compound; symmetry; theory; calculated band gap Eg [eV]
BaSn3S4; R3m; DD-RSH-CAM with spin-orbit coupling; 0.72
KBi(IO3)4; Pnc2; HSE06; 3.99
Li7BiO6; R3; r2SCAN; 2.73
CsPd2Si2; I4/mmm; r2SCAN; 0.00
Rb2(IO3)(NO3); Pc; HSE06; 4.34
VOBr; Pmmn; HSE06; 2.80
anti-Ruddlesden-Popper Sr4Sb2O; I4/mmm; r2SCAN; 1.35
LaCuSe2; P21/c; HSE06; 1.72